Calculated properties

Crystal, Space group, Functional, Energy separation between the two highest valence bands [eV]
KAgHgSe2, C2/m, r²SCAN+rVV10, 0.30
Cs2Ag2TiS4, P42/mcm, r²SCAN+rVV10, 0.00
Li3PmHo2Te6, C2/m, r²SCAN+rVV10, 0.00
BaHgBe2F8, C2/m, DFT (r2SCAN), 0.26
Ca8P5Br, I-4, DFT (r2SCAN), 0.00
GaPBr, R-3m, r²SCAN+rVV10, 0.00
Li4HP5O15, P-1, DFT (r2SCAN), 0.00
Sc3RhO6, R-3, DFT (r2SCAN), 0.04
ZnSnF4, C2/c, DFT (r2SCAN), 1.26
GaTaO4, Pnc2, DFT (r2SCAN), 0.19
Ba3Y2O6, I4/mmm, DFT (r2SCAN), 0.04
KAgHfSe2S, P21/m, r²SCAN+rVV10, 0.14
Bi2CdGeO6, Pbcn, DFT (r2SCAN), 0.00
Cs5BrF4, C2/m, r²SCAN+rVV10, 0.32
CaGe2S4, Pnma, DFT (r2SCAN), 0.10
RbB3O5, P212121, DFT (r2SCAN), 0.00
CuTaO3, C2/m, DFT (r2SCAN), 0.00
SmDyCF2, P3m1, DFT (r2SCAN), 0.00
GaAl3Sb4, P-43m, r²SCAN+rVV10, 0.00
Ag2MgSnTe4, I-4, r²SCAN+rVV10, 0.02
Bi3AuS5, C2/m, r²SCAN+rVV10, 0.89
KAgP2O6, P21/c, DFT (r2SCAN), 0.00
Cs2CaPuO6, Fm-3m, DFT (r2SCAN), 0.00
Sr6YSc(BO3)6, R-3, DFT (r2SCAN), 0.00